Computed values

vdW-DF-cx run on SnPb5SiC in I-4 finished: V/N = 32 Å³/atom